When Ga2AlAs3 in Imm2 is calculated with DFT-LDA, the average volume per atom is 22.3 Å³ per atom. When InGaO3 in R3c (+3% biaxial strain in the (11-20) plane, other dimensions held) is calculated with PW91 (remark: doubtful), the harmonic mean of the directional hole effective masses is 1.601 m₀. We ran r²SCAN on Cs3ScBr6 in Fm-3m (remark: doubtful) and found that its electron effective mass m* is 2.14 m₀. When ordered Sc0.5In0.5N in R-3m is calculated with DFT-LDA (remark: doubtful: it includes the strain energy of another functional's geometry), the E_f is -1.15 eV/atom. We ran GGA-PBEsol on CdZn2Te3 in I-4m2 (+4.5% shear strain between [001] and [110]) and found that its calculated energy band gap is 0.83 eV. When Mg2BiVO6 in Cmcm is calculated with PBE+U, the length of lattice vector a is 8.007 Å, the b-axis length is 12.55 Å and the unit-cell edge length c is 5.517 Å. When distrontium iridium tetroxide in I4/mmm (at a pressure of 4.5 GPa) is calculated with DFT-LDA, the density of states within about 0.2 eV of the Fermi energy is 0.525 states/eV per atom. When ZrTaTi2Si4 in Pmmm (-1.2% isotropic strain within the (100) plane) is calculated with BLYP, the density of states within about 0.2 eV of the Fermi energy is 0.528 states/eV per atom.